rev-vdW-DF2 gives monoclinic PtTiS2Se2 in P2/m (remark: doubtful: the gap is so narrow that the bands may be inverted) a harmonic average of the effective mass of holes over crystal directions of 0.396 m_e. DFT-PBE gives monoclinic AlYInN3 in Cm a harmonic average of the effective mass of holes over crystal directions of 0.573 m_e. vdW-DF2 predicts that AlIn2GaO6 in R3 has a harmonic average of the effective mass of holes over crystal directions of 1.801 m_e. r²SCAN+D3(BJ) predicts that trigonal ScInCu2O4 in P-3m1 (remark: doubtful) has a harmonic average of the effective mass of holes over crystal directions of 2.296 m_e.